[HSE06] delafossite YCuO₂ (space group R3̄m, rhombohedral): calculated smallest direct gap = 4.01 eV, calculated band gap with SOC = 3.89 eV; vs experiment: YCuO2 (phase not stated): optical gap 3.5 eV
[r2SCAN+U] ScNpO4 (space group Cmmm): E_above_hull = 48 meV atom⁻¹, ρ = 7.19 g cm⁻³
[r2SCAN] ScHfGa4 (space group Immm): worst-axis ρ0λ = 30.7 ×10⁻¹⁶ Ω m²
[r2SCAN] MgIrB₄ (space group Pbam, orthorhombic): unscreened plasma frequency = 2.58 eV, Fermi velocity vF (rms) = 4.62 ×10⁵ m/s, ρλ = 36.4 ×10⁻¹⁶ Ω m², minimum plasma energy ħω_p = 2.32 eV, max. plasma freq. = 2.97 eV, resistivity scaling figure of merit ρλ for the best axis = 26.1 ×10⁻¹⁶ Ω m²
[r2SCAN] NiRu₃Sb₈ (space group P2/m, monoclinic), 121Sb Mössbauer spectrum: site-averaged isomer shift δIS (rel. to InSb) = -0.29 mm/s
[r2SCAN] Mg₅In₆ (space group P1̄, triclinic): E_f = -0.11 eV per atom
[r2SCAN+U+rVV10] CsLaCo₂Br₈ (space group R3̄, rhombohedral): mean Bader charge on cesium atoms = 0.87 e, mean Bader charge on lanthanum atoms = 2.04 e, mean Bader charge on cobalt atoms = 1.09 e, mean Bader charge on bromine atoms = -0.64 e
[r2SCAN] SrYIrO₆ (space group P3̄1c, trigonal): average spin moment per Ir atom including induced moments = 1.98 μB
[r2SCAN+rVV10] CrMoSe₂S₂ (space group P6̄m2, hexagonal): magnetic moment per atom = 0.00 μB/atom
[r2SCAN] La₈GaGe₂ (space group C2/m, monoclinic): mean atomic volume = 30.7 Å^3/atom
[r2SCAN] La₆MgSi₂ (space group Immm, orthorhombic): unscreened plasma frequency = 1.51 eV, Fermi velocity vF (rms) = 1.90 ×10⁵ m/s, ρλ = 45.7 ×10⁻¹⁶ Ω m², minimum plasma energy ħω_p = 1.32 eV, max. plasma freq. = 1.78 eV, resistivity scaling figure of merit ρλ for the best axis = 36.5 ×10⁻¹⁶ Ω m²
[r2SCAN] SrAg2Ga2 (space group I4/mmm): volume-normalized absorption cross section of a small nanosphere in water (400–700 nm) = 22 μm²/μm³, volume-normalized absorption cross section of a small nanosphere in water (700–1350 nm) = 5.1 μm²/μm³